Computed values

Compound, Space group, Functional, Result
Mn(HSO4)2, P21/c, r²SCAN+U, mean Bader basin volume (Mn) 10.0 Å³; mean Bader basin volume (H) 1.7 Å³; mean Bader basin volume (S) 3.5 Å³; mean Bader basin volume (O) 16.7 Å³
Pd3Ag7, C2/m, r²SCAN, mean Bader basin volume (Pd) 17.1 Å³; mean Bader basin volume (Ag) 16.2 Å³
YNi3ZnB, P6/mmm, r²SCAN, mean Bader basin volume (Y) 14.5 Å³; mean Bader basin volume (Ni) 13.3 Å³; mean Bader basin volume (Zn) 14.0 Å³; mean Bader basin volume (B) 7.9 Å³
orthorhombic perovskite SrZrO3, Pnma, r²SCAN, mean Bader basin volume (Sr) 16.4 Å³; mean Bader basin volume (Zr) 9.9 Å³; mean Bader basin volume (O) 14.4 Å³